DFT results

With rev-vdW-DF2, we obtain for atomic H adsorbed on Ni-terminated δ-Ni2Si(100) (axes b < a < c) precovered with 5.7 I per nm² (supercell area of 1.05 nm²) a q_ads (Bader) of -0.18 e, a ΔWF on adsorption of -0.11 eV and a highest harmonic wavenumber of the adsorbate of 1384 cm⁻¹.
With HSE06, we obtain for the Ge–Ga complex (Ge_{Si}–Ga_{Si}) in low quartz (SiO2) (charge 0, spin 1/2, about C1 symmetry, nucleus: Si with 4 O at 1.60 to 1.62 Å, 3.97 Å from the atom with the most spin) (remark: HSE06, which gave the structure, may spread the hole too far; the isotropic part lacks core polarization) a Si-29 contact hyperfine constant of 2.29 MHz and a ²⁹Si anisotropic HFCC A_aniso (A∥ = A_iso + 2A_aniso) of -0.41 MHz.
Calculations on the gas-phase abstraction Co(N,N,N',N'-tetramethylethylenediamine)Cl2 + OH → Co(CH3N(CH2)CH2CH2N(CH3)CH3)Cl2 + H2O (tmeda: tetramethylethylenediamine) with PBE0-D3(BJ)//ωB97X-D3(BJ) (remark: the same calculation in ωB97M-V missed its lab check on transition metals' reaction enthalpies; spin-contaminated) yield a ΔHr(T = 298 K) of -130.3 kJ mol⁻¹.
With PBEsol on HSE06 geometries, we obtain for the F–Nb complex (F_{i}–Nb_{Zr}) in baddeleyite (ZrO2) (charge -2, spin 1, about C1 symmetry, nucleus: O with 3 Zr at 2.14 to 2.22 Å and 1 Nb at 2.22 Å, 2.22 Å from the atom with the most spin) a ¹⁷O A_iso of 2.07 MHz, an anisotropic ¹⁷O hyperfine coupling constant b (A∥ = a + 2b) of 1.50 MHz, a quadrupolar coupling constant χ of oxygen-17 of -0.79 MHz and a Voronoi spin population of the atom of 0.060 electrons.